Calculated properties

Na2InAsIBr5 (P1) was studied in PET-MAD-S 1.6 (machine-learned potential), where its B$_{0}$ equals 17 GPa. ordered Zr$_{0.5}$Ti$_{0.5}$PtSi (P-4m2) was studied in DFT (LDA), where its hole effective mass (harmonic mean over directions) equals 0.609 m_e.